Computed values

Within r²SCAN, a (112)-oriented surface of Ga1 Mn1 Pd1 Rh1 (I-4m2) is found to have a work function of 4.7 eV.
TaNi2 (I4/mmm) was studied in r²SCAN, where its magnetic moment equals 0.0 μB per atom.